{"compound": "bare (100) face of W", "system": "one impact of a neutral 15 eV He atom, incident along the normal, on a line that passes 0.35 Å from W 1.5 Å below the top and 1.87 Å from W 3.1 Å below the top, slab at 0 K, depths below the host's highest atom, negative above it", "method": "r2SCAN molecular dynamics", "remark": "one trajectory, not a mean", "distance from the projectile to the nearest atom at 0.5 fs [Å]": 3.50, "distance from the projectile to the nearest atom at 2.9 fs [Å]": 3.01, "distance from the projectile to the nearest atom at 5.4 fs [Å]": 2.59, "distance from the projectile to the nearest atom at 7.9 fs [Å]": 2.28, "distance from the projectile to the nearest atom at 10.6 fs [Å]": 1.72, "distance from the projectile to the nearest atom at 14.2 fs [Å]": 1.15}
{"compound": "Si(100)-2×1 fully covered by F-Si-Si-F dimers", "system": "one impact of a neutral 25 eV Ar atom, incident along the normal, on a line that passes 1.28 Å from F 1.5 Å above the top and 1.26 Å from Si at the top, slab at 0 K, depths below the host's highest atom, negative above it", "method": "r2SCAN molecular dynamics", "remark": "one trajectory, not a mean", "distance from the projectile to the nearest atom at 33.6 fs [Å]": 2.25, "distance from the projectile to the nearest atom at 41.8 fs [Å]": 2.10, "distance from the projectile to the nearest atom at 80.9 fs [Å]": 2.62, "distance from the projectile to the nearest atom at 140 fs [Å]": 2.65, "distance from the projectile to the nearest atom at 161 fs [Å]": 2.96, "distance from the projectile to the nearest atom at 203 fs [Å]": 3.56}